Calculations on sigma-5 (210)[001] symmetric tilt grain boundary in fcc Rh with Co impurity (one solute atom per 0.81 nm²) with r²SCAN (remark: not checked against measurements; the host has moments that may be an artifact) yield a surface binding energy of the solute relative to a substitutional site in bulk Rh, negative for binding, at the most stable site on either fracture surface of -0.43 eV.